Simulation summary

AuPd₃Y₄ (space group No. 25) by r²SCAN -> g(EF) 0.62 per eV per atom